According to r²SCAN, MnSnO4 (space group I4_1md) has a modulus of rigidity (G) of 102 GPa and an elastic modulus (E) of 264 GPa.